DFT results

r²SCAN+rVV10 gives the Bi2OS2(001)/CaS(100) interface, lattice match 2 a W_sep of 0.380 J/m², a shortest interfacial contact distance of 3.32 Å and an interface dipole potential of 0.352 eV. r²SCAN+rVV10 gives the ErMg(110)/Cu(110) interface, lattice match 3 a W_sep of 2.87 J/m², a shortest interfacial contact distance of 2.48 Å and a ΔΦ (ErMg relative to Cu) of -0.739 eV. r2SCAN gives MgGa2GeO6 in #14 a net magnetization of 0.00 Bohr magnetons per atom. r²SCAN+rVV10 with HSE06 band edges predicts that a Hf(10-10) contact on AlGaN2(010) [wurtzite (10-10)] (remark: this method failed a lab check: a barrier's change between two metals on one substrate) has an Ec − EF at the interface of 1.99 eV and an EF − Ev at the interface of 2.40 eV. r²SCAN+rVV10 gives P63/mmc Ta2AlC(0001) on Fm-3m Cu(110), fit 3 a W_sep of 4.21 J/m², a shortest interfacial contact distance of 2.45 Å and a ΔΦ (Ta2AlC relative to Cu) of 0.596 eV. r²SCAN+rVV10 gives the KCl(110)/AgGaTe2(110) interface a W_sep of 0.393 J/m², a shortest interfacial contact distance of 2.46 Å and an interface dipole potential of -1.64 eV. r²SCAN+rVV10 with HSE06 band edges gives a KBr(100)/Si(100) stack, lattice match 4 a VBM of KBr relative to Si of -3.24 eV and a CBM of KBr relative to Si of 1.16 eV. r²SCAN+rVV10 with HSE06 band edges predicts that a KErTe2(10-14)/GaAs(110) stack (remark: 4f levels left out) has a VBM of KErTe2 relative to GaAs of -0.212 eV and a CBM of KErTe2 relative to GaAs of 0.128 eV.